{"compound": "(0 1 0) Sr2ScBiO6 surface", "space_group": "#14", "system": "5.8 Å thick film", "method": "r2SCAN+D3(BJ)-ATM", "electron affinity [eV]": 3.5}
{"compound": "Ag2SnSe3", "space_group": "Fdd2", "system": "(010) surface, 12.8 Å film", "method": "DFT-LDA", "electron affinity [eV]": 5.0}